Q: What does DFT (PBEsol) give for V2PbO6 (Pnma) (applied [001]–[010] shear of +2.4%)?
A: The hole effective mass mh* harmonically averaged over directions is 1.674 m₀, the strain energy is 0.998 meV/atom and the shear stress is 1.062 GPa.

Task: estimate the GFN1-xTB (tight binding) result for Ti3HfO8 (C2/m) (uniaxially strained by +1.5% along [001], zero transverse strain).
Answer: hole effective mass mh* harmonically averaged over directions 0.826 m₀, strain energy 1.265 meV/atom and uniaxial tensile stress (negative in compression) 2.804 GPa

Q: What does AM05 give for orthorhombic MgSiN2?
A: The hole effective mass mh* harmonically averaged over directions is 1.387 m₀.

Task: estimate the DFT (PBEsol) result for YGaIn2N4 (Pm) (P = 1.5 GPa).
Answer: hole effective mass mh* harmonically averaged over directions 1.879 m₀

Q: What does PBE+D3 give for MgCd5S6 (Cm)?
A: The hole effective mass mh* harmonically averaged over directions is 0.365 m₀.

Task: estimate the DFT (PBEsol) result for a two-dimensional (2D) nanosheet of Mo2S3Se.
Answer: hole effective mass mh* harmonically averaged over directions 0.605 m₀

Task: estimate the DFT (PBE) result for rutile SnO2 (P42/mnm).
Answer: hole effective mass mh* harmonically averaged over directions 1.464 m₀

Task: estimate the DFT (PBE) result for tetragonal SnK2Cl6 (remark: doubtful).
Answer: hole effective mass mh* harmonically averaged over directions 1.839 m₀

Task: estimate the mBJ result for Al2GaF9 (P4/mmm).
Answer: hole effective mass mh* harmonically averaged over directions 3.453 m₀

Task: estimate the DFT (PBEsol) result for LaLuAl2O6 (I-42m).
Answer: hole effective mass mh* harmonically averaged over directions 1.081 m₀

Task: estimate the DFT (PBEsol) result for AlGaCu2O4 (P-3m1) (remark: doubtful).
Answer: hole effective mass mh* harmonically averaged over directions 7.313 m₀

Q: What does DFT (PBE) give for Al2GaB2N5 (R3m)?
A: The hole effective mass mh* harmonically averaged over directions is 0.666 m₀, the G_VRH is 102.6 GPa, the E_VRH is 267.3 GPa, the C11 is 336.8 GPa and the C12 is 204.2 GPa.

Q: What does PBE+D3(BJ) give for Zr4Se3S5 (Cm)?
A: The hole effective mass mh* harmonically averaged over directions is 0.545 m₀.

Q: What does DFT (PBE) give for HfSi2O6 (C222) (remark: doubtful)?
A: The hole effective mass mh* harmonically averaged over directions is 1.997 m₀.

Q: What does DFT (PBE) give for a two-dimensional (2D) nanosheet of W2Se3S (uniaxial strain of +1% parallel to the shortest primitive vector)?
A: The hole effective mass mh* harmonically averaged over directions is 0.423 m₀, the strain energy is 1.092 meV/atom and the uniaxial stress (tension positive) is 1.158 N/m.

Task: estimate the DFT (PBEsol) result for HfAl2SrO6 (R32) (in the BaAl2HfO6 lattice) (remark: doubtful).
Answer: hole effective mass mh* harmonically averaged over directions 1.939 m₀